InCo4NiSe8 (F-43m, cubic) / DFT-r2SCAN (remark: without LO-TO splitting) / highest zone-center phonon: 282 cm⁻¹
ThTlLiSe3 (Cmcm, orthorhombic) / MACE-MPA-0 (machine-learned potential) (remark: without LO-TO splitting) / highest zone-center phonon: 377 cm⁻¹
RuCu8 (I4/mmm, tetragonal) / MACE-MPA-0 (machine-learned potential) (remark: without LO-TO splitting) / highest zone-center phonon: 211 cm⁻¹
Cd2Zn3Te5 (I-4m2, tetragonal) / PET-OMat-S (machine-learned potential) (remark: without LO-TO splitting) / highest zone-center phonon: 183 cm⁻¹